Q: What does PBEsol give for germanium at the sulfur position in cubic Cu₃AsS₄ (P-43m) (substituted fraction x = 1/16) (remark: doubtful: the average over energy may be far from the value at the Fermi level itself, and can even change the other way)?
A: The density of states within about 0.4 eV of the Fermi energy is 0.388 states/eV per atom.

Q: What does MS2 give for tetragonal Pb₂HfNbO₆ (I4mm)?
A: The density of states within about 0.4 eV of the Fermi energy is 0.394 states/eV per atom.

Task: estimate the optB88-vdW result for bismuth at the zirconium position in tetragonal HfZr₂NbN₄ (P4/mmm) (substituted fraction x = 1/8).
Answer: density of states within about 0.4 eV of the Fermi energy 0.348 states/eV per atom

Task: estimate the AM05 result for tetragonal NbPt₁₂Zn₃ (P4/mmm).
Answer: density of states within about 0.4 eV of the Fermi energy 0.674 states/eV per atom